{"formula": "CdGa2SiP4", "sg": "I-42m, #121", "xc": "DFT (r2SCAN)", "magnetic moment [μB/atom]": 0.0}